GGA-PBEsol predicts that Ru1 Se1 Te1 in P21/c (remark: without LO-TO splitting) has an ω_max(Γ) of 265 cm-1. TASK predicts that Al4 As1 Ga2 P5 in P1 has a hole eff. mass (directional harmonic avg.) of 0.432 m₀ and a median photon energy of the optical transitions of 5.923 eV. WC gives HfTiTe4 in Imma a density of states within about 0.4 eV of the Fermi energy of 0.440 states/eV per atom. HSE predicts that B2 Cu2 S2 Se1 Te1 in C2 has a ρ of 5.249 g/cm3, a mean nearest-neighbor separation of 2.107 Å, an a-axis lattice constant of 10.78 Å, a length of lattice vector b of 5.130 Å, a c of 5.479 Å and a conventional-cell β of 118.9 °. r²SCAN gives a neutral H interstitial in Ga7AlP8 in Pm (32-atom cell) a total spin moment per cell of 1 Bohr magnetons and a maximum spin magnetic moment on a single atom of 0.077 Bohr magnetons. PET-MAD-S 1.6 (machine-learned potential) gives Ba1 F1 Ga1 Sb1 in P4/nmm a formation enthalpy of -1.93 eV/atom. r²SCAN gives a neutral yttrium vacancy (VY) (site 4 of 4) in In1 N8 Sc1 Y6 in P2/m (32-atom simulation cell, with respect to the elemental phases) an E_f of 9.67 eV. SevenNet-l3i5 (machine-learned potential) gives a neutral Rh-on-Nb antisite in NbRhNi4 in F-43m (24-atom cell, from the pure elements) an E_f of 1.78 eV. DFT-LDA gives the (010) surface of TiNi2CuAl2 in Amm2 (4.2 Å film) a density of states within about 0.2 eV of the Fermi energy of 0.885 states/eV per atom. GGA-PBEsol predicts that a (110) slab of C1 P1 Sc3 in Cmcm (film thickness 6.6 Å) has a density of states within about 0.2 eV of the Fermi energy of 1.076 states/eV per atom. r²SCAN predicts that a (110) slab of Mo2 Rh1 V3 in P4/mmm (film thickness 6.4 Å) has a surface energy γ of 2.79 J/m^2. HSE12s predicts that a substitutional indium impurity at the silicon site (InSi) (3-fold site) in Cu4 Hf3 Si4 in C2/m (substitution level 1/12) has a density of states within about 0.4 eV of the Fermi energy of 0.304 states/eV per atom. SevenNet-l3i5 (machine-learned potential) gives Hf4 Mn7 Ru1 Ta4 in P-43m a formation enthalpy of -0.21 eV/atom. HSE12 predicts that a neutral indium vacancy (VIn) in In1 N2 Ti3 in P63/mmc (supercell size: 48 atoms) has a density of states within about 0.4 eV of the Fermi energy of 0.375 states/eV per atom. GGA-PBEsol predicts that a (110) slab of Al1 C2 Hf1 in P4/mmm (film thickness 9.0 Å) has a surface energy γ of 1.43 J/m^2. r²SCAN predicts that a (100) slab of In2 Ir2 Sr1 in P4/nmm (film thickness 4.5 Å) has a surface energy γ of 0.79 J/m^2. HSE gives C4 Hf1 Mo2 N2 Ti3 in C2 a calculated band gap E_g of 0.00 eV. r²SCAN gives Mo1 Ta3 W2 in Pm a density of states within about 0.4 eV of the Fermi energy of 0.730 states/eV per atom. GGA-PBEsol predicts that Al3 Cu2 Rh1 Zr3 in P-62m has a volume of 16.5 Å³ per atom. GGA-PBEsol predicts that a neutral sulfur vacancy (VS) in Mn1 S4 Sc2 in Fd-3m (supercell size: 28 atoms) (remark: not the ground state; doubtful: the cell isn't fully relaxed) has a total spin moment per cell of 18.11 Bohr magnetons and a maximum spin magnetic moment on a single atom of 4.049 Bohr magnetons. GGA-PBEsol predicts that a substitutional cadmium impurity at the indium site (CdIn) (site 1 of 3) in Ag3 Ga1 In2 Se6 in C2 (substitution level 1/4) has an energy of substitution of 0.61 eV. GGA-PBEsol predicts that a (001) slab of Ca1 Cs4 F5 in I4/m (film thickness 4.5 Å) (remark: doubtful) has a density of states within about 0.2 eV of the Fermi energy of 0.272 states/eV per atom. GGA-PBEsol gives a (11-20) slab of Co1 Pd1 in P-6m2 (film thickness 4.0 Å) a density of states within about 0.2 eV of the Fermi energy of 1.335 states/eV per atom and a maximum spin magnetic moment on a single atom of 2.131 Bohr magnetons. PET-OMat-S (machine-learned potential) gives HfPdCu in I4mm an elastic stiffness c44 of 60.26 GPa and a ν_H of 0.328.